Computed values

binary-encounter-Bethe (BEB) theory on Hartree-Fock orbitals with an ωB97M-V threshold predicts that gaseous PdOBr (name: bromooxopalladium) (remark: not checked against measurements; its ionization threshold is unsure; Hartree-Fock's electronic state may differ from DFT's) has a total electron ionization (EI) cross-section maximum of 10.1 Å² and a position of the maximum in the electron ionisation cross-section of 74 eV.

r²SCAN-D4//ωB97X-D3(BJ) predicts that the gas-phase dissociative electron attachment e⁻ + MoCpCl(CO)2 → MoCl(CO)2 + Cp⁻ (remark: not checked against measurements; a ground state's spin is unsure) has a thermochemical threshold E_th(0 K) of 2.19 eV.

r²SCAN-D4//ωB97X-D3(BJ) gives the gas-phase dissociative ionization e⁻ + SiI(NMe2)2 → Si(NMe2)2 + I⁺ + 2 e⁻ (remark: not checked against measurements) a thermochemical threshold E_th(0 K) of 12.16 eV.

harmonic transition-state theory on rev-vdW-DF2 predicts that HCN(ads) → CH(ads) + N(ads) on Si-terminated CoSi2(111) (remark: this method missed its lab check on barriers) has a log10 k_f(200 °C) in s⁻¹ of -8.1, a log10 k_f(300 °C) in s⁻¹ of -4.4, a log10 k_f(400 °C) in s⁻¹ of -1.7 and a log10 of the fraction of gas-phase collisions with the surface that lead to reaction at 300 °C of -10.0.

DD-RSH-CAM + a hydrogenic model with r²SCAN's band mass gives Cl on S's site in Ge4Se3S in P-1 (an ordered alloy) (remark: this method missed its lab check) an E(+/0) - E_VBM of 1.40 eV and an E_CBM - E(+/0) of 0.01 eV.

RPBE//rev-vdW-DF2 predicts that Co(CH2CHCH2)(CO)(ads) on CoAl(110) with Al/Co termination (remark: the same calculation in rev-vdW-DF2 missed its lab check) has a formation energy relative to Co(s), CH4(g), H2O(g) and H2(g) of 5.42 eV.

PBEsol on r²SCAN+rVV10 geometries predicts that perovskite-structured SrHfO3 ((001)-oriented film under +2% biaxial strain, Pnma phase, pseudocubic axes with a ≤ b) (remark: this method missed its lab check) has an a-axis high-frequency permittivity ε_∞ of 4.46, an ε_∞ (E ∥ b) of 4.46 and a high-frequency dielectric constant along c of 4.40.

ωB97M-V//ωB97X-D3(BJ) predicts that gaseous NF2 (name: nitrogen difluoride) has a cation relaxation energy (E_relaxed − E_neutral geometry) of -0.54 eV and an energy change of the anion on relaxation from the neutral geometry of -0.58 eV.

ωB97X-D3(BJ) predicts that the transition state of the gas-phase reaction Ru(cymene) + Si(NH2)4 → RuH(NHSi(NH2)3)(cymene) (singlet path; second reactant: a molecular model of an amino group; surface modeled: silicon nitride; cymene: p-cymene) (remark: another of the model's groups binds in the highest saddle, which may lie too low) has a breaking hydrogen–nitrogen bond distance of 1.31 Å, a Mayer bond index of the breaking H···N bond of 0.37, a r(Ru–H) for the bond being formed of 1.67 Å, a Mayer bond order of the forming Ru-H bond of 0.59, a r(Ru–N) for the bond being formed of 2.19 Å and a Mayer bond order of the forming Ru-N bond of 0.39.

rev-vdW-DF2 gives Cu(dmap)2 adsorbed on Al-terminated θ-CuAl2(001) precovered with 1.1 dmap per nm² (1.83 nm² cell, dmap: 1-dimethylamino-2-propoxide) (remark: the surface itself rearranges) a sum of net atomic Bader charges over the adsorbate of -2.18 e, a work function change upon adsorption, ΔΦ of -0.52 eV and a harmonic ν_max of the adsorbate of 3044 cm^-1.

RPBE//rev-vdW-DF2 predicts that O2 on Ir(111) with 2.9 preadsorbed PF3 per nm² (simulation cell of 1.03 nm² in the surface plane) (remark: the same calculation in rev-vdW-DF2 missed its lab check on clean surfaces) has an adsorption energy ΔE_ads (exothermic negative) of -0.74 eV and a coverage-induced change in adsorption energy from the clean surface (positive if weaker) of 0.13 eV.

r²SCAN on r²SCAN+rVV10 geometries predicts that a surface N atom (bonded to 2 H and Si, and to Hf of the adsorbate; 0.1 Å above the adsorbate-free surface's top heavy atom) beside the adsorbed product of the step N-Hf(NMe2)3* + NH3 → N-Hf(NH2)(NMe2)2* + HNMe2 (earlier: Hf(NMe2)4 binds at N-H and loses NMe2 as HNMe2) on NH2/NH-terminated β-Si3N4(0001) with 6.0 NH2 nm⁻² and 6.0 NH nm⁻² (surface coverage 0.67 nm⁻²) (remark: the product may have lower forms) has a Bader effective charge of nitrogen in the ground state of -1.61 e and a Bader charge on core-ionised N, counting the hole's positive charge of -1.44 e.

rev-vdW-DF2//r²SCAN+rVV10 predicts that the reaction CoCp(CO)2 → C7H4CoO2* + H* (by C-H scission; CoCp(CO)2 = dicarbonyl(cyclopentadienyl)cobalt) on Cu2O(100) with 5.6 bridging OH per nm² (a model of copper's native oxide) (1.43 nm² cell) (remark: r2SCAN+rVV10 missed its lab check on barriers) has an activation energy from the adsorbed state of 1.34 eV and an E_TS − E(separated reactants) of 0.69 eV.

DFT-r2SCAN predicts that near-interface V_O in a HfO2/SiO2/Si(001) heterostructure (3.5 Å into the amorphous HfO2 from interface 2, the first interface of SiO2 with HfO2, at a site bonded to 3 Hf, Fermi level at the VBM of Si, against O2 molecules) (remark: one site in one model; a nearby site is lower; a lower state of another sort isn't counted; not checked against measurements) has a formation energy of the defect with charge q = +1 of 6.07 eV.

transition-state theory on optB88-vdW//r²SCAN+rVV10 gives the reaction Ru(tmm)(CO)3 → Ru(tmm)(CO)2* + CO* (Ru(tmm)(CO)3 = tricarbonyl(trimethylenemethane)ruthenium) at a full inhibitor layer of benzotriazole (bound by benzotriazole → C6H4N3* + ½ H2; 5.0 per nm²), less one molecule per cell, on clean TiN(100) (in-plane cell area 1.78 nm², pressure of the gas 10 Pa) (remark: not checked against measurements; a higher saddle may lie on the way; from a constrained structure, not a true saddle; the product can fall back, so it assumes a further step that takes 1 s; with estimated vibrations) a common logarithm of the net per-site reaction rate in s⁻¹ at 150 °C, competition from other reactions ignored of -33.3, a common logarithm of the net per-site reaction rate in s⁻¹ at 250 °C, competition from other reactions ignored of -27.8 and a common logarithm of the net per-site reaction rate in s⁻¹ at 350 °C, competition from other reactions ignored of -25.4.

PW6B95-D3(BJ)//ωB97X-D3(BJ) predicts that the reactant complex of the gas-phase abstraction HfCl4 + SiCl3 → HfCl3 + SiCl4 (doublet) (remark: not checked against measurements; strong spin-orbit coupling is left out) has an enthalpy relative to the separated reactants at 298 K of -26.7 kJ mol⁻¹.

LAK gives AlB2-type vanadium diboride (remark: not checked against measurements) a ballistic conductance per unit area across the (0001) plane of 1.18 ×10¹⁵ S/m², a ballistic conductance per unit area across the (10-10) plane of 0.991 ×10¹⁵ S/m², a ballistic conductance per unit area across the (11-20) plane of 0.995 ×10¹⁵ S/m², a ballistic conductance per unit area across the (10-11) plane of 1.05 ×10¹⁵ S/m² and an orientation-averaged ballistic conductance per unit area of 1.04 ×10¹⁵ S/m².

ωB97M-V//r²SCAN+rVV10 gives the reaction Mo(CO)6 → Mo(CO)5* + CO on amorphous SiO2 with 4.1 OH per nm² (1.45 nm² cell) (remark: r2SCAN+rVV10 missed its lab check on barriers; one patch of a glass that a learned potential made; the slab has a lower form) an activation energy from the adsorbed state of 0.99 eV and an E_TS − E(separated reactants) of 0.22 eV.

RPBE//r²SCAN+rVV10 gives the reaction Ge-H* + SiH3(NiPr2) → Ge-SiH3* + HNiPr2 (ligand exchange on a hydrogen-ended surface) on H-covered Ge(100)-(2×1) at 1 ML (one H per dimer atom) (1.28 nm² slab cell) (remark: not checked against measurements) an activation barrier relative to the adsorbed state of 0.68 eV, a saddle-point energy relative to the separated reactants of 1.02 eV, a ΔE‡_rev (adsorbed products) of 0.69 eV and an overall energy barrier including desorption (largest rise from any state to a later one) of 1.07 eV.

DFT-r2SCAN gives wurtzite ZnO with Be on 50% of the cation sites (stress-free, one quasi-random Zn24Be24O48 cell) (remark: the same calculation in r2SCAN+rVV10 missed its lab check) a high-frequency dielectric constant perpendicular to the c axis of 3.52 and a high-frequency dielectric constant parallel to the c axis of 3.60.

r²SCAN+rVV10 predicts that a free-standing (100) film of 6 cation layers cut from antipolar orthorhombic (Pbca) Hf0.5Zr0.5O2 (indexed on a 10.0 × 5.2 × 5.1 Å cell, Hf and Zr in alternate planes, with 2 H2O taken up on each face per 27 Å² cell) (remark: not checked against measurements) has a bond length averaged over cation layer 1 as counted from each of the two surfaces of 2.128 Å, a bond length averaged over cation layer 2 as counted from each of the two surfaces of 2.142 Å and a bond length averaged over cation layer 3 as counted from each of the two surfaces of 2.141 Å.

rev-vdW-DF2 predicts that a fully strained (unrelaxed in-plane) epitaxial Mg layer on Hf(0001) (remark: the same calculation in r2SCAN+rVV10 missed its lab check on wetting) has a formation energy per atom of monolayer 1 relative to the unstrained bulk metal (negative = wetting) of -0.45 eV, a layer 2 addition energy per atom, relative to the equilibrium bulk metal of -0.10 eV, a layer 3 addition energy per atom, relative to the equilibrium bulk metal of -0.05 eV, a surface energy change Δγ at 1 ML, with the film metal referenced to its bulk of -0.82 J/m2, an energy released per atom on forming the first monolayer from free gas-phase atoms (positive if exothermic) of 1.82 eV and a subsurface burial energy of the first monolayer, per atom (negative if burial is favored) of 0.92 eV.

r²SCAN+rVV10//rev-vdW-DF2 predicts that the reaction AlH2(acac)* → AlH(acac)* + H* on Al/Ni-terminated NiAl(110) (acac: acetylacetonate) (remark: this method puts whole depositions too far uphill) has a ΔE_rxn (species adsorbed separately) of -0.19 eV.

DFT-r2SCAN gives an O atom (bonded to 1 In, 1 Ga and 1 Zn; to 2 In, 1 Ga and 1 Zn without the defect; 1.71 Å from the defect) at interstitial H (charge -1; as a hydroxyl; nearest metals Zn at 2.4 Å, Zn at 2.5 Å, Zn at 2.6 Å, In at 2.6 Å and Ga at 2.8 Å) in amorphous InGaZnO4 (remark: not checked against measurements; a learned potential made the glass; it may ionize in a larger cell; metals trap two of the electrons, and in HSE06 such forms are almost never as stable as charge +1; without the cell's charged background, about 0.2 eV higher per unit of positive charge; with the core hole its sign may differ) an initial-state ΔBE(O 1s) vs. the O mean in the defect-free film of 0.23 eV and an O 1s BE shift (initial state only, same atom, defective minus pristine) of -0.14 eV.